Calculated properties

crystal; symmetry; system; theory; remark; result; observed
CdBeSe2; I-42d, #122; -; DFT-r2SCAN; -; polaron effective mass m_p* (holes) 0.71 m₀; -
Na2Ce2Br7; Imm2, #44; -; r2SCAN+U shifted to the HSE06 gap; -; absorption coefficient at 589 nm from direct transitions 4.8 per μm; -
BaAg6Sb2; P4/mmm, #123; -; DFT-r2SCAN; -; luminous transmittance of a 10 nm thick film 34 %; -
CaYCuTeSe2; Cmcm, #63; Te vacancy (V_Te); DD-RSH-CAM; further charges may be stable; "transition level (2+/0) above E_v 0.69 eV; transition level (2+/0) below E_c 1.06 eV"; -
La3BO3N2; Pnma; C on N's site, site 4c at 0.24 0.25 0.3, in the growth that favours it most; r2SCAN with HSE06 band edges; -; defect formation energy of the +2 charge state for E_F at the valence band edge -0.08 eV; -
GdScO3; R-3, #148; -; r2SCAN with spin–orbit coupling; -; "orbital magnetic moment of gadolinium with spins along c 0.016 Bohr magnetons; orbital magnetic moment of gadolinium with spins along the a axis 0.015 Bohr magnetons"; -
Rb2Li14Pb3O14; Immm, #71; Cr substituting for Li (Cr_Li), site 8l at 0 0.35 0.27, in the growth that favours it most; r2SCAN with HSE06 band edges; further charges may be stable; defect formation energy of the +2 charge state for E_F at the valence band edge 0.01 eV; -
Ba2IrGa3; P6_3/mmc, #194; -; DFT-r2SCAN; -; "Ir quadrupolar coupling constant C_Q (absolute value) 299 MHz; highest Ir NQR frequency 150 MHz"; -
C6H5N2O6Rb; P2_1/c, #14; -; r2SCAN+rVV10 shifted to the HSE06 gap; -; reciprocal dispersive power 4.6; -
SrRu2Ge2; I4/mmm, #139; neutral Ge vacancy (V_Ge), Ge-rich; DFT-r2SCAN; -; formation energy without structural relaxation 4.69 eV; -
ordered Sr0.5Ca0.5SnO3; Pmn2_1, #31; p-type carriers; HSE06 with spin–orbit coupling; -; "maximum power factor per unit relaxation time (PF/τ) at room temperature 15 ×10¹⁰ W/(m K² s); maximum power factor per unit relaxation time (PF/τ) at 600 K 22 ×10¹⁰ W/(m K² s); maximum power factor per unit relaxation time (PF/τ) at 900 K 24 ×10¹⁰ W/(m K² s)"; -
Pd2AuZn5; I4/mmm, #139; -; DFT-r2SCAN; -; "electric field gradient V_zz at Au 1.55 ×10²¹ V/m²; η_Q(Au) 0.00"; -
ScFeGa5; P4/mmm, #123; -; r2SCAN with spin–orbit coupling; -; "orbital magnetic moment of iron with spins along c 0.044 Bohr magnetons; orbital magnetic moment of iron with spins along the a axis 0.053 Bohr magnetons"; -
SrWON2; P1, #1; -; HSE06 with spin–orbit coupling; -; "S (undoped, highest-σ direction, 600 K) -462 μV/K; zero-doping Seebeck coefficient at 600 K in the second most conductive principal direction -904 μV/K; 600 K undoped thermopower along the axis of third-highest σ 1236 μV/K"; -
Mg4P6N12Se; I-43m, #217; at 300 K; DFT-r2SCAN; -; "50% thermal conductivity accumulation frequency at 100 nm grain size 147 1/cm; 90% thermal conductivity accumulation frequency at 100 nm grain size 355 1/cm"; -
magnesium thioaluminate/BiBrTe heterobilayer; -; -; r2SCAN+rVV10 with HSE06 band edges; this method failed a lab check: barrier for holes; valence band lineup (BiBrTe measured from MgAl2S4) 0.116 eV; -
Ti2FePt2CuAl2; P-4m2, #115; -; r2SCAN with spin–orbit coupling; -; "orbital magnetic moment of iron with spins along c 0.021 Bohr magnetons; orbital magnetic moment of iron with spins along the a axis 0.021 Bohr magnetons"; -
orthorhombic dicalcium silicate (010) with an orthorhombic disilicon dinitride oxide (100) overlayer; -; -; r2SCAN+rVV10; -; "work of separation 2.96 J m-2; interface dipole 1.66 eV"; -
Ca4Pd3Au; P4/mmm, #123; -; DFT-r2SCAN; -; "electric field gradient V_zz at Au -0.23 ×10²¹ V/m²; η_Q(Au) 0.00"; -
CaIrIn4; Pmma, #51; -; HSE06 with spin–orbit coupling; -; "thermoelectric power of the undoped crystal at room temperature 2 μV/K; thermoelectric power of the undoped crystal at 600 K 3 μV/K; thermoelectric power of the undoped crystal at 900 K 4 μV/K"; -
Sn0.09375Si0.90625–Ge0.75Si0.25 heterointerface grown on Ge0.75Si0.25(001); -; -; HSE06 with spin–orbit coupling; the electron barrier from the first layer into the second missed its lab check; "valence band lineup (Sn0.09375Si0.90625 measured from Ge0.75Si0.25) -0.335 eV; theoretical band gap E_g of Sn0.09375Si0.90625 0.804 eV"; -
Sr2CeCrO6; P2_1/c, #14; -; r2SCAN with spin–orbit coupling; -; "orbital contribution to the Ce magnetic moment with spins oriented along [1 0 0.93] -0.011 Bohr magnetons; orbital contribution to the Cr magnetic moment with spins oriented along [1 0 0.93] -0.048 Bohr magnetons"; -
RhPtZn3Sn2; P63/mmc; -; DFT-r2SCAN; -; "electric field gradient V_zz at Pt -12.2 ×10²¹ V/m²; η_Q(Pt) 0.00"; -
Mg2Hg; Pnma, #62; -; DFT-r2SCAN; -; "electric field gradient V_zz at Hg 18.2 ×10²¹ V/m²; η_Q(Hg) 0.46; Hg quadrupolar coupling constant C_Q (absolute value) 170 MHz; highest Hg NQR frequency 88.2 MHz"; -
VCr2Mn; I4/mmm, #139; -; r2SCAN with spin–orbit coupling; -; "magnetocrystalline anisotropy energy per unit volume -0.041 MJ/m³; E_MCA -0.0034 meV per magnetic atom"; -
EuPb; P4/mmm, #123; -; r2SCAN+U; -; Weiss temperature -80 K; -
Sc2FeCo2; Immm, #71; -; r2SCAN with spin–orbit coupling; -; "orbital magnetic moment of iron with spins along c 0.045 Bohr magnetons; Fe orbital moment for magnetization along the b axis 0.051 Bohr magnetons"; -
Ni2In/cadmium selenide (10-10); -; -; DFT-r2SCAN; -; interface energy per unit area 0.50 J m-2; -
chalcopyrite AgGaS2; I-42d; on the r2SCAN structure; G₀W₀@r2SCAN; -; theoretical energy band gap 2.59 eV; band gap 2.7 eV (300 K, thermal gap)
NbNiRuRh; Pmmm, #47; -; DFT-r2SCAN; metallic, and in good metals electrons carry most of the heat; "Pugh ratio (K/G) 1.99; longitudinal wave velocity 6.35 km/s; transverse speed of sound 3.48 km/s; Debye velocity 3.88 km/s; Debye temperature 483 K; lower limit of lattice thermal conductivity 1.3 W/(m·K)"; -
VRh4Ge2; R-3m, #166; -; r2SCAN with spin–orbit coupling; -; "orbital contribution to the V magnetic moment with spins oriented along [0.50 1 −0.26] 0.000 Bohr magnetons; orbital magnetic moment of vanadium with spins along the a axis -0.012 Bohr magnetons"; -
Sr2Ir2Ge2B; C2/m, #12; -; DFT-r2SCAN; -; "Ir quadrupolar coupling constant C_Q (absolute value) 98.1 MHz; highest Ir NQR frequency 49.6 MHz"; -